rhombohedral lithium orthotellurate in R-3
functional: r²SCAN
specific heat at constant volume at 298 K: 0.877 J/g·K

monoclinic CaGe(PO4)2 in C2/c
functional: r²SCAN
specific heat at constant volume at 298 K: 0.633 J/g·K